Calculated properties

According to r²SCAN+D3(BJ), a sheet of Sn₂SSe₃ [P2₁/m] (layer number N = 1) (remark: doubtful) has an effective mass of electrons of 0.33 mₑ. According to DFT (PBE), Pb₃CdSe₄ [Pm3̄m] has a VRH shear modulus G of 25.46 GPa, a Hill Young's modulus E_H of 64.97 GPa, a Poisson's ratio (Hill) of 0.276, a longitudinal wave velocity of the polycrystalline aggregate of 3.285 km s⁻¹, a S-wave velocity of the polycrystalline material of 1.827 km s⁻¹ and a Debye temperature Θ_D from the average sound velocity of 198.2 K. At the DFT (PBE) level, the AlGaIn₂N₄ (112̄0) surface [P3m1] (film thickness 6.7 Å) shows an average nearest-neighbor distance of 1.938 angstrom, a film thickness t from the outermost nuclear positions of 5.415 angstrom and a minimum atomic pair distance r_min of 1.813 angstrom. According to DFT (PBEsol), the (11-20) surface of LiCoOSe [R3m] (6.3 Å film) has a surface energy γ of 0.8 J/m^2.